Simulation summary

According to OFR2, tetragonal HfPd2Sr (P4/mmm) has a density of states within about 0.2 eV of the Fermi energy of 0.593 states/eV per atom and an average electron speed at the Fermi level of 4.594 10⁵ m/s.
According to hybrid DFT (HSE06), tetragonal AuPd3 (I4/mmm) (at 2 GPa) has a density of states within about 0.2 eV of the Fermi energy of 0.907 states/eV per atom and an average electron speed at the Fermi level of 4.068 10⁵ m/s.
At the DFT (LDA) level, tetragonal In3LaSc2 (P4/mmm) shows a density of states within about 0.2 eV of the Fermi energy of 0.678 states/eV per atom.
According to optB88-vdW, cubic MoRe2Ti (Fm-3m) has a density of states within about 0.2 eV of the Fermi energy of 0.390 states/eV per atom and an average electron speed at the Fermi level of 3.959 10⁵ m/s.
According to hybrid DFT (HSE06), tetragonal EuInZn3 (I4mm) has a density of states within about 0.2 eV of the Fermi energy of 0.416 states/eV per atom, a spin polarization near the Fermi level of -0.88 % and a maximum atom-resolved spin moment of 7.015 μB.
At the DFT-PBEsol level, cubic CoMo6Ru (Pm-3) (on the lattice of V6RuCo) (remark: doubtful) shows a density of states within about 0.2 eV of the Fermi energy of 1.135 states/eV per atom.
At the DFT-PBEsol level, cubic W3Zn (Pm-3n) shows a density of states within about 0.2 eV of the Fermi energy of 0.417 states/eV per atom.
According to TM, rhombohedral CGe2Si2 (R3m) has a density of states within about 0.2 eV of the Fermi energy of 0.127 states/eV per atom.
At the vdW-DF-cx level, tetragonal In3SnZn2 (P4/mmm) (on the lattice of Mg3Zn2Sn) shows a density of states within about 0.2 eV of the Fermi energy of 0.397 states/eV per atom.
At the DFT-PBEsol level, hexagonal C2N2TaTi3 (P-6m2) shows a density of states within about 0.2 eV of the Fermi energy of 0.377 states/eV per atom, a Voigt–Reuss–Hill shear modulus of 156.5 GPa, a VRH-averaged elastic modulus E of 397.8 GPa, a C11 of 555.4 GPa, a C12 of 163.6 GPa and a C13 of 138.9 GPa.
At the r²SCAN+rVV10 level, hexagonal CuPtTi (P63/mmc) (on the lattice of TiIrPt) shows a density of states within about 0.2 eV of the Fermi energy of 0.750 states/eV per atom.
At the MS2 level, orthorhombic AlTa (Immm) shows a density of states within about 0.2 eV of the Fermi energy of 0.652 states/eV per atom and an average electron speed at the Fermi level of 4.834 10⁵ m/s.
According to HSEsol, cubic NiPdSnZr (F-43m) has a density of states within about 0.2 eV of the Fermi energy of 0.323 states/eV per atom and an average electron speed at the Fermi level of 5.919 10⁵ m/s.
According to DFT (LDA), orthorhombic AgInSr (Imm2) (-0.75% biaxial strain in the (001) plane) has a density of states within about 0.2 eV of the Fermi energy of 0.600 states/eV per atom.
According to WC, tetragonal La2MgY (P4mm) has a density of states within about 0.2 eV of the Fermi energy of 1.335 states/eV per atom and an average electron speed at the Fermi level of 2.760 10⁵ m/s.
At the HSE12s level, tetragonal RuTa4W (P4/mmm) shows a density of states within about 0.2 eV of the Fermi energy of 0.400 states/eV per atom.
At the DFT (LDA) level, hexagonal Mg3Zr (P-6m2) shows a density of states within about 0.2 eV of the Fermi energy of 0.533 states/eV per atom and an average electron speed at the Fermi level of 4.773 10⁵ m/s.
At the rev-vdW-DF2 level, 1T-NbTe2 (P-3m1) (-1.5% uniaxial strain along [1-100], other dimensions held) shows a density of states within about 0.2 eV of the Fermi energy of 0.686 states/eV per atom, an average electron speed at the Fermi level of 4.259 10⁵ m/s, an energy relative to the unstrained structure of 1.998 meV per atom and a uniaxial tensile stress (negative in compression) of -1.588 GPa.
At the MS2 level, Sc2CdGa (Fm-3m) shows a density of states within about 0.2 eV of the Fermi energy of 0.732 states/eV per atom and an average electron speed at the Fermi level of 3.086 10⁵ m/s.
At the rVV10 level, orthorhombic Mo5Ta (Cmmm) (at 5 GPa) shows a density of states within about 0.2 eV of the Fermi energy of 0.502 states/eV per atom.
At the AM05 level, Nb2Ni (I4/mcm) shows a density of states within about 0.2 eV of the Fermi energy of 1.180 states/eV per atom.
At the DFT (LDA) level, hexagonal Ga3Ge2RuSc3 (P-62m) shows a density of states within about 0.2 eV of the Fermi energy of 0.312 states/eV per atom.
According to DFT (r2SCAN), cubic AuGaMgY (F-43m) (-1% uniaxial strain along [110]) (remark: doubtful) has a density of states within about 0.2 eV of the Fermi energy of 0.316 states/eV per atom and an average electron speed at the Fermi level of 8.846 10⁵ m/s.
At the N12 level, cubic AuSr2 (Fm-3m) (on the lattice of Sr2Ir) shows a density of states within about 0.2 eV of the Fermi energy of 0.960 states/eV per atom and an average electron speed at the Fermi level of 4.074 10⁵ m/s.